At the transition-state theory on r²SCAN+rVV10 level, the reaction [C4H9S]* + Cu(hfac)2 → hfac* + [C4H9S]Cu(hfac)* (Cu(hfac)2 = bis(hexafluoroacetylacetonato)copper) at a full inhibitor layer of butanethiol (bound by BuSH → C4H9S* + ½ H2; 6.1 per nm²) on clean Cu(111) (surface cell area 1.48 nm², p = 10 Pa) (remark: not checked against measurements; a higher saddle may lie on the way; a product has no bond to the surface, and might desorb; a surface atom is drawn up, over an unknown barrier; an inhibitor lifts off the surface, over an unknown barrier; from a constrained structure, not a true saddle; includes a rearrangement of the surface; the top may be a constrained point on the way into the layer; with estimated vibrations) shows a base-10 logarithm of the reverse rate coefficient in s⁻¹ at 250 °C of 1.8.

According to rev-vdW-DF2//r²SCAN+rVV10, SiH2I2 adsorbed on a full inhibitor layer of aniline (bound by aniline → C6H6N* + ½ H2; 2.7 per nm²), less one molecule per cell, on bare W(110) (1.48 nm² cell) (remark: not checked against measurements) has a molecular adsorption energy (negative if bound) of -3.53 eV.

According to HSE06-D3(BJ)//r²SCAN+rVV10, the reaction [C6H5N]H* + HfCl4 → [C6H5N]HfCl3* + HCl at a full inhibitor layer of aniline (bound by aniline + NH2* → C6H6N* + NH3; 3.8 per nm²), less one molecule per cell, on monoclinic HfO2(001) (aminated, bridging NH2: 3.8 nm⁻², bridging OH: 3.8 nm⁻²) (1.06 nm² supercell) (remark: not checked against measurements; from a constrained structure, not a true saddle; the slab has a lower form; the true top may be higher) has a transition-state energy relative to the separated reactants of -0.74 eV and a surface reaction barrier starting from the adsorbed state of 1.50 eV.

According to transition-state theory on optB88-vdW//r²SCAN+rVV10, the reaction SiMe2(nOct)(NMe2) → SiMe2(nOct)* + NMe2* (SiMe2(nOct)(NMe2) = (dimethylamino)dimethyl(octyl)silane) on clean TiN (100) facet (surface cell area 1.78 nm², p = 10 Pa) (remark: r2SCAN+rVV10 missed its lab check on sticking probabilities; crowded by its periodic images; with estimated vibrations) has a log10 k_fwd (k_fwd in s⁻¹, adsorbed reactant) at 250 °C of -1.9.

At the transition-state theory on HSE06-D3(BJ)//r²SCAN+rVV10 level, (cyclopentadienyl)tris(dimethylamido)hafnium adsorbed on α-cristobalite SiO2(101) with 4.9 Cl per nm² (1.63 nm² cell, gas at 10 Pa) (remark: not checked against measurements) shows a log10 of the equilibrium fractional coverage by the intact molecule at 250 °C, ignoring reactions of -8.4.

According to transition-state theory on optB88-vdW//r²SCAN+rVV10, (cyclopentadienyl)tris(dimethylamido)hafnium adsorbed on a full inhibitor layer of butyltrihydroxysilane (bound by Si(nBu)(OH)3 → SiC4H11O3* + ½ H2; 5.1 per nm²) on clean Ru(0001) (1.57 nm² supercell) (remark: not checked against measurements; with estimated vibrations) has a log10 of the first-order rate constant for molecular desorption in s⁻¹ at 150 °C of 9.2, a log10 of the first-order rate constant for molecular desorption in s⁻¹ at 250 °C of 11.1 and a log10 of the first-order rate constant for molecular desorption in s⁻¹ at 350 °C of 12.4.